Formula & Symmetry & Case & Theory & Remark & Result \\
\hline
zinc-blende AlP & F-43m & Y on Al's site, neutral, 1e20 defects/cm³ & HSE06 (partly with r2SCAN force constants) + T-matrix and Boltzmann transport & the same calculation in r2SCAN missed its lab check; from a small supercell, whose images affect the defect strongly & mean phonon-defect scattering rate (1 THz) 0.82 ns⁻¹; mean phonon-defect scattering rate (1.5 THz) 12 ns⁻¹; mean phonon-defect scattering rate (2 THz) 500 ns⁻¹; mean phonon-defect scattering rate (3 THz) 84 ns⁻¹; mean phonon-defect scattering rate (4 THz) 96 ns⁻¹; mean phonon-defect scattering rate (6 THz) 72 ns⁻¹ \\
amorphous InGaZnO4 with 6.9 OH per nm² & - & butanethiol adsorbed, 1.16 nm² cell, gas at 10 Pa & transition-state theory on HSE06-D3(BJ)//r2SCAN+rVV10 & not checked against measurements; one patch of a glass that a learned potential made; the slab has a lower form & log10 of the equilibrium fractional coverage by the intact molecule, ignoring reactions (250 °C) -5.2 \\
2H-WSe2 & P63/mmc & O on Se's site next to a vacancy of W, 2H polytype, at the measured lattice, charge 0, Cs symmetry & RPBE & the ground state's spin is unsure & mean distance from O to 2 W neighbours (for the defect's O) 1.972 Å \\
slab model of the orthorhombic Pca21 Hf₀.₅Zr₀.₅O₂ (001) surface (free-standing, 6 cation layers) & - & polar axis c, Hf and Zr in alternate planes, 1×2 cell, with 2 × (OH⁻ added on the positive face and H⁺ added on the negative face), doped with 1 Ge for Hf per 53 Å² cell, dopants in the middle layers & r2SCAN+rVV10 & not checked against measurements & mean effective coordination number of Ge 4.7; mean bond length of Ge 1.864 Å; mean Bader charge of Ge 2.47 e; mean change in the bond vectors far from the dopants 0.04 Å \\
clean monoclinic HfO₂(-111) slab & - & surface Hf atom (bonded to 6 O, and to F of the adsorbate; 0.8 Å below the adsorbate-free surface's top heavy atom) beside the adsorbed product of the step MoF6 → MoF5* + F*, surface coverage 0.76 nm⁻² & PBEsol ΔSCF on r2SCAN+rVV10 geometries & its lab check passed, but had no case like this; the product may have lower forms; less sure for a transition metal in a compound & core-level Hf 4f7/2 binding-energy shift (relative to the substrate's own line) 0.15 eV \\
amorphous SiO2 with 4.1 OH per nm² & - & Ti atom (bonded to 4 F, and to 2 O of the surface) of intact adsorbed TiF4, coverage 0.69 per nm² & r2SCAN+rVV10 & one small patch, and a learned potential made the glass; the surface is metastable, as it has a lower form & shortest bond length Ti-F 1.75 Å; longest bond length Ti-F 1.87 Å; shortest bond length Ti-O (to the surface) 2.21 Å; longest bond length Ti-O (to the surface) 2.27 Å; height above the adsorbate-free surface's top heavy atom 1.2 Å \\
BCl₂ on the bare copper (111) surface & - & molecularly adsorbed at 1.14 per nm² & r2SCAN+rVV10 & a lower site may have been missed & net Bader charge on the adsorbate -0.28 e; work function change on adsorption 0.03 eV; magnitude of the adsorbate's Hirshfeld spin moment 0.00 μB \\
gaseous AlH(CF3) & - & name: hydrido(trifluoromethyl)aluminium & ωB97M-V//ωB97X-D3(BJ) & not checked against measurements & vertical ionization energy 8.46 eV; adiabatic ionization energy (the cation is rearranged) 6.04 eV; vertical electron affinity 1.44 eV; adiabatic electron affinity 1.91 eV; anion vertical detachment energy 2.26 eV \\
amorphous Si3N4 with 4.3 NH2 and 4.3 NH per nm², carrying the product of N-H* + Ru(C6H6)(chd) → N-Ru(C6H6)(chd·H)* & - & reaction Ru(C6H6)(chd·H)* + H2 → Ru(chd·H)(H2)* + C6H6 (with the co-reactant's H-H bond parted), simulation cell cross-section 1.16 nm² & HSE06-D3(BJ)//r2SCAN+rVV10 & not checked against measurements; its edge-sharing tetrahedra may be unusually reactive; one patch of a glass that a learned potential made; the precursor's own reaction is doubtful; the slab has a lower form & reaction energy (from the separated reactants to the adsorbed products) -0.49 eV; reaction energy (from the separated reactants to the separated products) 0.52 eV; desorption energy of the gaseous product 1.01 eV \\
amorphous ternary oxide containing indium and zinc in a mole ratio of 1 to 2 & - & Zn atom (bonded to 4 O; 3.32 Å from the defect) at an O vacancy holding one H (charge -1; as H on metal; the missing O was bonded to 1 In and 2 Zn; nearest metals Zn at 1.8 Å, Zn at 2.0 Å, In at 2.2 Å, In at 3.2 Å and Zn at 3.3 Å) & r2SCAN & not checked against measurements; a learned potential made the glass; it may ionize in a larger cell; metals trap two of the electrons, and in HSE06 such forms are almost never as stable as charge +1; without the cell's charged background, about 0.2 eV higher per unit of positive charge; with the core hole its sign may differ & initial-state Zn 1s binding-energy shift (relative to its element's mean in the defect-free film) 0.64 eV; initial-state Zn 1s binding-energy shift (relative to the same atom without the defect) 0.21 eV \\
bare Mo(110) & - & ordered monolayer of the alkyne C6H10 (R-C≡CH → RCC* + ½ H2, R = butyl) & r2SCAN+rVV10 on rev-vdW-DF2 geometries & this kind of calculation missed its lab check & packing density with the lowest energy per molecule (out of 3.58, 4.09 and 4.77) 3.58 molecules/nm² \\
wurtzite-structure AlN containing 16.7 at.% zinc and 16.7 at.% hafnium relative to total cations & - & cell and ions relaxed to zero stress, single Al₃₂Zn₈Hf₈N₄₈ SQS cell & r2SCAN+rVV10 & - & static permittivity perpendicular to c (at fixed strain) 9.48; static permittivity along c (at fixed strain) 12.92 \\
amorphous ternary oxide containing indium and gallium in a mole ratio of 1 to 5 & - & Ga atom (bonded to 4 O at 1.81 to 1.90 Å), quenched, defect-free, sample ID 2 & HSE06 on r2SCAN geometries & such values missed their lab check; a learned potential made the glass & quadrupole coupling C_Q of ⁷¹Ga 11.1 MHz \\
reaction Al(acac)(CH3)* → Al(acac)* + CH3* on Al/Ni-terminated NiAl(110) & - & acac: acetylacetonate & optB88-vdW//rev-vdW-DF2 & this method puts whole depositions too far uphill & reaction energy (each species adsorbed separately) 0.78 eV \\
amorphous multicomponent oxide with In, Ga and Zn cations in a mole ratio of 2:1:2 & - & O atom (bonded to 2 In, 1 Ga and 1 Zn; 2.35 Å from the defect) at interstitial H (charge -1; as a hydroxyl; nearest metals Zn at 2.5 Å, In at 2.7 Å, Ga at 2.7 Å, Ga at 2.9 Å and Ga at 3.0 Å) & HSE06 on r2SCAN geometries & such values missed their lab check; a learned potential made the glass; it may ionize in a larger cell; metals trap two of the electrons, and in HSE06 such forms are almost never as stable as charge +1; includes a lasting rearrangement of the glass; the sign means little, as η is near 1 & quadrupole coupling C_Q of ¹⁷O 2.15 MHz \\
uncovered (0001) face of ruthenium & - & F atom (bonded to S; one of 2 alike) of intact adsorbed SF4, surface coverage 0.99 nm⁻² & r2SCAN+rVV10 & at best metastable, as a reacted form is lower & bond length F-S 1.63 Å; height above the adsorbate-free surface's top heavy atom 3.2 Å \\
rutile phase of TiO₂ & - & (101) film strained 25% of the way to the lattice of SnO2, space group P21/c, the ideal rutile cell's axes & LDA & not checked against measurements; its symmetry isn't settled; undoped rutile TiO2 comes out much too soft & ionic polarization from formal charges 0.0 μC/cm² \\
H-terminated Ge(100)-(2×1) (one H per dimer atom) & - & band of the antisymmetric C-H stretch of CH3 bonded to Si (6 modes per cell) at the reacting site after the step Ge-H* + SiMe3(NMe2) → Ge-SiMe3* + HNMe2, supercell cross-section 1.3 nm² & r2SCAN+rVV10 & the product may have lower forms & mean length of the stretching bonds 1.094 Å; Cartesian force constant between the bond's two atoms (along the bond) 30.0 eV/Å² \\
amorphous multicomponent oxide with In, Ga and Zn cations in a mole ratio of 2:2:1 & - & 28 In atoms, quenched, defect-free, sample ID 7 & HSE06 on r2SCAN geometries & such values missed their lab check, which had only other elements; a learned potential made the glass & mean size of the quadrupole coupling C_Q of ¹¹⁵In (over all) 234 MHz; mean size of the quadrupole coupling C_Q of ¹¹⁵In (over the 9 bonded to 5 O) 312 MHz; mean size of the quadrupole coupling C_Q of ¹¹⁵In (over the 18 bonded to 6 O) 190 MHz \\
beta-gallium sesquioxide & C2/m & N on the O site paired with an O vacancy defect, charge 0, spin 1/2, on the O site with 3 Ga at a mean 1.91 Å and the O site with 4 Ga at a mean 2.01 Å, about Cs symmetry, nucleus: O with 3 Ga at 1.83 to 1.94 Å, 4.3 Å from the atom with the most spin & r2SCAN on HSE06 geometries & this charge is never the stable one; in a test radical the isotropic part was over 25% off the all-electron value & isotropic ¹⁷O hyperfine coupling a -10.6 MHz; axial ¹⁷O hyperfine coupling b (A∥ = a + 2b) -0.51 MHz \\
the reaction cyclo[C(CHCH)CHCHCHCH]* → cyclo[C(CCH)CHCHCHCH]* + H* on Al/Co-terminated CoAl(110) & - & - & RPBE//rev-vdW-DF2 & - & activation barrier from the adsorbed reactant 0.80 eV \\
OH-terminated 4H-SiC(0001) (one OH per surface Si) with 3.1 OH/nm² replaced by Cl & - & removal of one surface atom as SiCl(g), 0.98 nm^2 surface supercell & HSE06//r2SCAN+rVV10 & not checked against measurements; an upper bound; on the hexagonally stacked one of this polytype's two terraces; the starting surface has a lower form & removal energy (at the easiest site found, with any ligands taken from the surface) 8.91 eV \\
interstitial N at the Σ3 (112)[1-10] symmetric tilt grain boundary in L12 Al3Sc & - & one segregated atom for every 1.64 nm² of boundary & RPBE & not checked against measurements & segregation energy from an interstitial site in bulk Al3Sc (negative if bound) (most stable site) -0.84 eV \\
ferroelectric orthorhombic zirconium(IV) oxide & - & Y on the Zr site, μi = μi(pure element) for every species & rev-vdW-DF2 with HSE06 band edges & not checked against measurements & formation energy with Fermi level in mid gap 0.37 eV; most stable charge with Fermi level in mid gap -1 e \\